First-principles data

| compound | symmetry | theory | remark | result |
|---|---|---|---|---|
| NaZr2N3 | No. 164 | hybrid DFT (HSE06) | - | computed least direct gap 3.47 eV; density 5.33 g/cm³ |
| Mg2HgZnSb4 | No. 4 | hybrid DFT (HSE06) | - | computed least direct gap 0.67 eV |
| MgTc(BO3)2 | No. 148 | r2SCANh | - | computed least direct gap 3.21 eV; density 4.30 g/cm³; energy above competing phases 6 meV/atom |
| TmGaF6 | No. 225 | hybrid DFT (HSE06) | 4f levels left out | computed least direct gap 8.95 eV; computed band gap with spin-orbit coupling 8.94 eV |